According to BLYP+D3, Cd₂Hg₄Se₃S₃ (P1) (remark: doubtful: it includes the strain energy of another functional's geometry) has an enthalpy of mixing ΔH_mix from the Cc end members CdHg₂Se₃ and CdHg₂S₃ of 2.478 meV atom⁻¹.